Formula, Symmetry, Theory, Lattice thermal conductivity along the a axis at 300 K from the Boltzmann transport equation with r2SCAN [W m⁻¹ K⁻¹], Phonon thermal conductivity along b at 300 K from r²SCAN Boltzmann transport calculations [W m⁻¹ K⁻¹], "κph ∥ c (300 K, BTE, r2SCAN) [W m⁻¹ K⁻¹]", Phonon MFP at 50% of cumulative κL at 300 K from the Boltzmann transport equation with r2SCAN [nm], "Isotropic average of the lattice thermal conductivity tensor at 300 K without isotopic disorder (phonon Boltzmann equation, r2SCAN meta-GGA) [W m⁻¹ K⁻¹]", "τ_4ph⁻¹/τ_tot⁻¹ for heat-carrying modes (r2SCAN-BTE, T = 300 K) [%]", experimental value
calcium ferrite-type MgAl2O4, Pnma, DFT-r2SCAN, 6.00, 16.35, 6.33, 10.2, 9.65, 10.7, "MgAl2O4 (Fd-3m): thermal conductivity = 15 W/(m K) (ceramic); MgAl2O4 (spinel, Fd-3m): thermal conductivity = 15.1 W/(m K) (ceramic)"
monoclinic Ba2Cu2ThTe5, C2/m, r2SCAN+rVV10, 1.15, 2.06, 1.03, 23.1, 1.42, 8.8, -
LiAlSi, F-43m, DFT-r2SCAN, 4.58, 4.58, 4.58, 42.0, 4.59, 23.9, -
monoclinic Sr2Al2SiO7, P21, DFT-r2SCAN, 3.44, 4.45, 4.17, 52.9, 4.03, 7.8, -